First-principles data

Cr2PdB2 (space group Immm) by PBEsol (remark: not the ground state; doubtful; without LO-TO splitting) => highest optical phonon frequency at Γ 928 cm⁻¹
CdZn3SnO6 (space group R3m) by PBEsol (remark: without LO-TO splitting) => highest optical phonon frequency at Γ 595 cm⁻¹
Sc4PdAg3 (space group P4/mmm) by PET-OMAD-S (machine-learned potential) (remark: without LO-TO splitting) => highest optical phonon frequency at Γ 238 cm⁻¹
Pd5Zn (space group C2/m) by PBEsol (remark: without LO-TO splitting) => highest optical phonon frequency at Γ 236 cm⁻¹
Be2ZnSe2Te (space group I-4m2) by SevenNet-0 (machine-learned potential) (remark: without LO-TO splitting) => highest optical phonon frequency at Γ 515 cm⁻¹
VPdGa (space group P63/mmc) by PBEsol (remark: not the ground state; doubtful; without LO-TO splitting) => highest optical phonon frequency at Γ 243 cm⁻¹
RbTlZn2Sb2 (space group P-3m1) by PET-OMat-S (machine-learned potential) (remark: without LO-TO splitting) => highest optical phonon frequency at Γ 186 cm⁻¹
YRh2B2C (space group I4/mmm), at a pressure of 5 GPa by HSE06 (remark: without LO-TO splitting) => highest optical phonon frequency at Γ 1323 cm⁻¹